First-principles data

Within PBEsol, Ta substituting for Zr (site 1 of 2) in Zr4SnS8 in R-3m (1 in 8) is found to have a near-Fermi-level density of states (DOS, window half-width ≈ 0.4 eV) of 0.382 states/eV per atom.